Computed values

We ran HISS on interstitial H near the interface of amorphous La2O3 on amorphous SiO2 (4.0 Å into the amorphous La2O3 from interface 1, bonded to 1 O at charge +2, bonded to 2 La at charge -1) (remark: one site in one model; its depth differs with its charge; the same calculation in HSE06 missed its lab check) and found that its (+1/-1) charge transition level above the VBM of amorphous La2O3 is 3.75 eV.